| Crystal | Space group | Case | Method | Theoretical E$_g$ (direct) [eV] | lab value |
|---|---|---|---|---|---|
| LaLuO3 | Pnma | -1.2% biaxial strain in the (100) plane | LAK | 4.984 | unstrained LaLuO3 (perovskite, Pnma): optical gap 5.6 eV |